Calculated properties

Crystal	System	Functional	Remark	¹⁷⁷Hf isotropic hyperfine parameter a_iso [MHz]	Dipolar ¹⁷⁷Hf hyperfine coupling constant T (A∥ = a_iso + 2T) [MHz]
ferroelectric orthorhombic hafnium oxide	Zr incorporated on the Hf sublattice (Zr(Hf)), charge -1, spin 1/2, about C1 symmetry, nucleus: Hf with 7 O at 2.06 to 2.22 Å, 3.51 Å from the atom with the most spin	DD-PBE0 on HSE06 geometries	hardly checked against measurements for such a metal; the electron may be partly the host's own; the isotropic part lacks core polarization	25.4	-0.75